Computed values

Q: What does r2SCAN give for an F-decorated As vacancy near the Al2O3 interface on the As-terminated In0.5Ga0.5As(001) surface (at a depth of 1.1 Å in In0.5Ga0.5As, measured from interface 1 between its upper As-terminated (001) face and Al2O3) (remark: one site in one model; one charge is only metastable; the same calculation in HSE06 missed its lab check)?
A: The transition level above valence band of In0.5Ga0.5As (+2/+1) is 0.46 eV and the transition level above valence band of In0.5Ga0.5As (+2/0) is 0.29 eV.